Lanthanum-site zirconium (ZrLa) in hexagonal lanthanum(III) oxide (P-3m1) (charge -1, atom: Zr with 5 O at 2.07 to 2.24 Å, part of the defect) was studied in r2SCAN ΔSCF (remark: such values missed their lab check, which had only other elements), where its core-level Zr 3d binding-energy shift (relative to Zr on La's site at charge +1) equals -1.85 eV, its initial-state part of the Zr 3d shift (relative to Zr on La's site at charge +1) equals -1.01 eV and its final-state (screening) part of the Zr 3d shift (relative to Zr on La's site at charge +1) equals -0.84 eV.

Within GGA-PBEsol, the band of the N-H stretch of hydrogen-bonded NH bonded to three Al (one mode per cell) at the reacting site before the step N-H* + N-Hf(NH2)3* → (N)2Hf(NH2)2* + NH3 (earlier: HfCl4 binds at N-H and loses Cl as HCl, then NH3 replaces the grafted group's Cl with NH2, releasing HCl (three times)) on (10-10) surface of AlN with one NH2 group bonded to each outermost aluminum and one hydrogen atom to each outermost nitrogen (0.9 nm² supercell) (remark: another conformer than in r2SCAN+rVV10) is found to have a mean length of the stretching bonds of 1.056 Å.

Within r²SCAN, hafnium-site silicon paired with oxygen-site fluorine (SiHf–FO) in polar orthorhombic hafnium dioxide (Pca2_1) (q = +1, 3-coordinate O site, point group C1) is found to have a mean distance from Si to 3 O neighbours (for the defect's Si) of 1.630 Å, a bond length F-Hf (the shortest at the defect) of 2.072 Å and a net spin moment of 0 μB.

an O DB with two Hf back bonds near the amorphous HfO2/monolayer MoS2 interface (1.2 Å into the amorphous HfO2 from interface 1, total charge 0, reaction: O-H → bare O + H on a nearby anion) was studied in RPBE + transition-state theory with a kT/h prefactor (remark: one path at one site in one model; not checked against measurements), where its log10 of the zero-point-corrected forward rate per second (at 125 °C) equals 5.2 and its log10 of the zero-point-corrected forward rate per second (at 400 °C) equals 8.6.

Within rev-vdW-DF2, the OCCHCO adsorbate on Rh(100) is found to have a net Bader charge on the adsorbate of -0.72 e, a work function change on adsorption (one adsorbate per 1.16 nm²) of 0.13 eV and a highest harmonic wavenumber of the adsorbate of 3018 cm-1.

Within r2SCAN+rVV10, (CH3)2Si[N(CH3)2]2 adsorbed on clean Pt(111) (coverage 0.94 × 10¹⁴ cm⁻², molecular state) is found to have a deformation energy of the surface of 0.23 eV, a deformation energy of the adsorbate of 0.80 eV, an interaction energy of the deformed adsorbate and surface of -3.10 eV and a nonlocal dispersion term of the adsorption energy of -1.05 eV.

The reaction Si-CH3 + H2S → Si-SH + CH4 of one molecule with one Si-CH3 bond in methyl-terminated OSG (SiCOH) with Me/Si = 1.0 (Si22C22O33H66 cell) (at one 1.84 Å bond picked as typical, with the attacked Si bonded to O at 1.62, O at 1.63, O at 1.63 and C at 1.84 Å, and the leaving C to 3 H and 1 Si at angles of 111°, 111° and 111° to the bond, in the product) was studied in r2SCAN+rVV10 (remark: the glass is a bond-switching model), where its Bader charge of the attacked Si equals 3.14 e and its Bader charge of the molecule's S equals -0.66 e.

An interstitial phosphorus atom (P_i) in cuprite dicopper oxide (ground-state configuration along the migration path) was studied in HSE (remark: a rival form or path lies close; not checked against measurements), where its relaxation volume (charge +1, Fermi level at the valence band top) equals 16.9 Å³ and its relaxation volume (charge +1, Fermi level at the conduction band bottom) equals 20.8 Å³.

Within r2SCAN + transition-state theory, interstitial H in amorphous InGaZnO4 (cooling rate of 3 × 10¹² K/s) (independent structural model 6 with 168 atoms) (remark: a learned potential made the glass; the activation energy is too high, to judge by measurements) is found to have an activation energy of the defect's diffusivity (charge +1, 100 to 400 °C) of 1.28 eV and a log10 of the diffusivity's Arrhenius prefactor in cm²/s (charge +1, 100 to 400 °C) of -1.3.

Within r2SCAN ΔSCF on r2SCAN+rVV10 geometries, an In atom (in a molecule with no bond to the surface; bonded to 3 C) of intact adsorbed InMe3 on H-covered Ru(0001) (θ = 1 ML, fcc sites) (surface concentration Γ = 0.99 nm⁻²) (remark: its lab check passed, but had no case like this; its calibration, in a metal, may not carry over; a charge-transfer final state, so the main line may lie higher) is found to have a core-level In 3d5/2 binding energy (from the Fermi level, calibrated to one measured line) of 443.48 eV.

Osmium diffusing by the vacancy mechanism in niobium disilicide (NbSi2) (P6_222) (replacing niobium, with a niobium-site vacancy as its partner) was studied in optB86b-vdW on r2SCAN geometries (remark: the same calculation in r2SCAN missed its lab check; an upper bound), where its activation energy of diffusion at a fixed vacancy concentration equals 4.64 eV.

Within rev-vdW-DF2, an ordered monolayer of the carboxylic acid C7HF5O2 (R-COOH → RCOO* + ½ H2, R = pentafluorophenyl) on Ni(111) (clean surface) (areal density 3.85 nm⁻², 2-molecule supercell) (remark: this kind of calculation missed its lab check) is found to have a monolayer thickness (from the uncoated surface's top atom to the molecules', not counting H) of 8.0 Å.